compound; symmetry; case; theory; remark; normal Hall coefficient at 295 K (low field along a, negative for n-type conduction) [×10⁻¹⁰ m³/C]; low-field ordinary RH (295 K, H ∥ c) [×10⁻¹⁰ m³/C]; directionally averaged low-field Hall coefficient R0 at T = 295 K [×10⁻¹⁰ m³/C]
YCu2Si2; No. 139; r2SCAN structure; PBEsol + Boltzmann transport with a constant mean free path; the same calculation in r2SCAN missed its lab check; 3.41; 2.49; 3.10